First-principles data

BaCaCrF$_{7}$ (space group P2/c) by r2SCAN+U → formation energy relative to the convex hull 2 meV per atom, density 4.31 g/cm3